Computed values

r2SCAN run on •Ge(Ge)_3 with added NH₂ near the interface between GeO₂ and Ge(001), d_int = 1.4 Å (in Ge, from interface #2) (remark: one site in one model; the site was built around H, so may be tight; a lower structure may be missing; the passivant also bonds to other atoms; its depth differs with its charge; not checked against measurements) finished: energy of the passivation reaction with N₂ and H₂ molecules as atom reservoirs, Fermi level at the mid-gap of Ge, exothermic < 0 = -1.29 eV, energy change on passivation by NH₃, giving off 1/2 H₂, with the Fermi level at the centre of the germanium band gap (negative if energy is released) = -0.30 eV